Computed values

1. an O vacancy with added N near the interface of amorphous Al2O3 on amorphous InGaZn4O7, 2.2 Å into the amorphous InGaZn4O7 from interface 1: HSE06 (remark: one site in one model; this method missed its lab check) isotropic part of the 14N hyperfine tensor at the atom with the largest spin, charge state +2 41.7 MHz
2. O vacancy with 2 N replacing 2 neighboring O near the a-SiO2/a-InGaZnO4 interface (model 2), 2.3 angstroms inside the InGaZnO4 (amorphous) from interface 1: HSE06 (remark: one site in one model; its depth differs with its charge; this method missed its lab check) isotropic part of the 14N hyperfine tensor at the atom with the largest spin, charge state +3 13.2 MHz
3. an O vacancy with 2 N in place of 2 O beside it near the interface of amorphous Al2O3 on bixbyite In2O3(001), 0.0 Å into the bixbyite In2O3 from interface 1: HSE06 (remark: one site in one model; this method missed its lab check) isotropic part of the 14N hyperfine tensor at the atom with the largest spin, charge state +3 15.4 MHz
4. an O vacancy with added N near the interface of amorphous Al2O3 on amorphous InGaZnO4, 2.5 Å into the amorphous InGaZnO4 from interface 2: HSE06 (remark: one site in one model; this method missed its lab check) isotropic part of the 14N hyperfine tensor at the atom with the largest spin, charge state 0 28.5 MHz
5. N dangling bond (backed by two Si) near the interface of SiO2 on Si3N4 (model 2), 5.1 angstroms inside the Si3N4 (amorphous) from interface 1: HSE06 (remark: one site in one model; this method missed its lab check) isotropic part of the 14N hyperfine tensor at the atom with the largest spin, charge state 0 23.5 MHz
6. O vacancy decorated with NH near the interface of amorphous Al2O3 on amorphous InGa3Zn2O8, 0.3 angstroms inside the InGa3Zn2O8 (amorphous) from interface 1: HSE06 (remark: one site in one model; the passivant doesn't stay bonded at the defect; this method missed its lab check) isotropic part of the 14N hyperfine tensor at the atom with the largest spin, charge state +1 28.5 MHz
7. V_O–N complex near the a-HfO2/a-In2O3 interface, 0.0 angstroms inside the HfO2 (amorphous) from interface 1: HSE06 (remark: one site in one model; this method missed its lab check) isotropic part of the 14N hyperfine tensor at the atom with the largest spin, charge state 0 19.4 MHz
8. threefold-coordinated N with a dangling bond (bonded to three Ga) near the SiO2/GaN(1-100) interface, 1.0 Å deep in GaN, measured from interface 1: HSE06 (remark: one site in one model; this method missed its lab check) isotropic part of the 14N hyperfine tensor at the atom with the largest spin, charge state 0 34.9 MHz
9. Ga vacancy near the interface of Al2O3 on GaN(0001), 6.1 Å inside GaN from its Ga-polar (0001) interface with Al2O3 (interface 1), bonded to 4 N: HSE06 (remark: one site in one model; this method missed its lab check) isotropic part of the 14N hyperfine tensor at the atom with the largest spin, charge state -2 39.4 MHz
10. a Si dangling bond (backed by three C) with N in place of the Si near the interface of SiO2 on the polar faces of 4H-SiC, 0.8 Å into the 4H-SiC from interface 1, the Si face, (0001), of 4H-SiC against SiO2: HSE06 (remark: one site in one model; this method missed its lab check) isotropic part of the 14N hyperfine tensor at the atom with the largest spin, charge state -1 63.3 MHz
11. V_O–N complex near the a-HfO2/a-InGa3Zn2O8 interface, 5.8 angstroms inside the HfO2 (amorphous) from interface 1: HSE06 (remark: one site in one model; this method missed its lab check) isotropic part of the 14N hyperfine tensor at the atom with the largest spin, charge state 0 21.2 MHz